Within r²SCAN+rVV10, the reaction Hf(NMe2)4 → C8H23HfN4* + H* (by C-H scission; Hf(NMe2)4 = tetrakis(dimethylamido)hafnium) at a full inhibitor layer of methanesulfonic acid (bound by MeSO3H → CH3SO3* + ½ H2; 5.7 per nm²) on bare Ru(0001) (1.57 nm² cell) (remark: an inhibitor lifts off the surface, over an unknown barrier; includes a rearrangement of the surface; the inhibitors move aside, over an unknown barrier) is found to have a Bader charge of the reacting Ru atom at the transition state of 0.04 e, a Bader charge of the reacting C atom at the transition state of 0.60 e and a Bader charge of the reacting H atom at the transition state of -0.12 e.